Within DFT-r2SCAN, Ni3IrLu2 (R-3m) is found to have a density of 13.18 g/cm³, a mean distance to the nearest neighbour of 2.637 Å, a lattice constant a of 4.952 Å, a lattice constant c of 12.78 Å and a mean distance from the Lu site to its 16 nearest neighbours of 2.989 Å.
Within DFT-PBEsol, AlAgAu2 (Cmmm) is found to have a density of 13.36 g/cm³, a mean distance to the nearest neighbour of 2.796 Å, a lattice constant a of 5.826 Å, a lattice constant c of 3.133 Å and a mean distance from the Al site to its 12 nearest neighbours of 2.872 Å.
MoTi (Imma) was studied in DFT-r2SCAN, where its density equals 7.476 g/cm³, its mean distance to the nearest neighbour equals 2.667 Å, its lattice constant a equals 3.169 Å, its lattice constant b equals 4.468 Å, its lattice constant c equals 9.026 Å and its mean distance from the Ti site to its 14 nearest neighbours equals 2.936 Å.
Within DFT-PBEsol, AlInMn2 (P4/mmm) is found to have a density of 7.269 g/cm³, a mean distance to the nearest neighbour of 2.632 Å, a lattice constant a of 2.819 Å, a lattice constant c of 7.235 Å and a mean distance from the Al site to its 12 nearest neighbours of 2.653 Å.
TiSc2C2 (C2/c) was studied in DFT-r2SCAN, where its density equals 3.725 g/cm³, its mean distance to the nearest neighbour equals 2.163 Å, its lattice constant a equals 5.547 Å, its lattice constant b equals 9.876 Å, its lattice constant c equals 5.537 Å and its β of the conventional cell equals 108.0 °.
ScTaO4 (C2/c) was studied in DFT-r2SCAN, where its density equals 7.294 g/cm³, its mean distance to the nearest neighbour equals 1.938 Å, its lattice constant a equals 6.764 Å, its lattice constant b equals 10.61 Å, its lattice constant c equals 4.931 Å and its β of the conventional cell equals 131.7 °.
RhMo2Ti3 (P4/mmm) was studied in DFT-r2SCAN, where its density equals 7.922 g/cm³, its mean distance to the nearest neighbour equals 2.706 Å, its lattice constant a equals 3.118 Å, its lattice constant c equals 9.455 Å and its mean distance from the Ti site to its 14 nearest neighbours equals 2.889 Å.
Within DFT-r2SCAN, Ca2N2F (C2/c) is found to have a density of 2.859 g/cm³, a mean distance to the nearest neighbour of 1.908 Å, a lattice constant a of 12.49 Å, a lattice constant b of 4.069 Å, a lattice constant c of 6.131 Å and a β of the conventional cell of 108.5 °.
BiLa3S3 (C2/m) was studied in DFT-HSE06, where its density equals 5.033 g/cm³, its mean distance to the nearest neighbour equals 2.921 Å, its lattice constant a equals 15.36 Å, its lattice constant b equals 4.488 Å, its lattice constant c equals 15.05 Å and its β of the conventional cell equals 113.3 °.
Zn3BaO4 (Cmmm) was studied in DFT-r2SCAN, where its density equals 5.306 g/cm³, its mean distance to the nearest neighbour equals 2.086 Å, its lattice constant a equals 5.696 Å, its lattice constant b equals 11.36 Å, its lattice constant c equals 3.845 Å and its mean distance from the Zn site to its 4 nearest neighbours equals 1.998 Å.
LuLa3S6 (P3m1) was studied in DFT-r2SCAN, where its density equals 5.064 g/cm³, its mean distance to the nearest neighbour equals 2.812 Å, its lattice constant a equals 4.562 Å, its lattice constant c equals 14.26 Å and its mean distance from the Lu site to its 4 nearest neighbours equals 2.678 Å.
Within DFT-r2SCAN, Ag2ZnSiSe3S (Pmn21) is found to have a density of 5.151 g/cm³, a mean distance to the nearest neighbour of 2.323 Å, a lattice constant a of 7.702 Å, a lattice constant b of 7.281 Å, a lattice constant c of 6.647 Å and a mean distance from S to its 4 nearest neighbours of 2.392 Å.
Zr2AgGa (P4/mmm) was studied in DFT-r2SCAN, where its density equals 7.819 g/cm³, its mean distance to the nearest neighbour equals 2.945 Å, its lattice constant a equals 3.067 Å, its lattice constant c equals 8.130 Å and its mean distance from the Ga site to its 12 nearest neighbours equals 2.967 Å.
Within DFT-r2SCAN, SnAlTi6 (P4/mmm) is found to have a density of 5.227 g/cm³, a mean distance to the nearest neighbour of 2.851 Å, a lattice constant a of 4.037 Å, a lattice constant c of 8.437 Å and a mean distance from the Ti site to its 12 nearest neighbours of 2.898 Å.
SnHgAsSb (I212121) was studied in DFT-r2SCAN, where its density equals 6.761 g/cm³, its mean distance to the nearest neighbour equals 2.706 Å, its lattice constant a equals 6.338 Å, its lattice constant b equals 6.368 Å, its lattice constant c equals 12.56 Å and its mean distance from the Hg site to its 4 nearest neighbours equals 2.742 Å.
ZnCN2 (R-3m) was studied in rVV10, where its density equals 3.971 g/cm³, its mean distance to the nearest neighbour equals 1.478 Å, its lattice constant a equals 3.286 Å, its lattice constant c equals 14.14 Å and its mean distance from the Zn site to its 2 nearest neighbours equals 2.203 Å.